First-principles data

We ran MS1 on ScSiGe (Cmcm) (remark: doubtful) and found that its average DOS within approximately ±0.2 eV of the Fermi level is 0.349 states/eV per atom.
We ran HSE06 on GaAl3P2Sb2 (Cm) (biaxially strained by +1% in the (001) plane) and found that its theoretical VBM–CBM gap is 0.94 eV.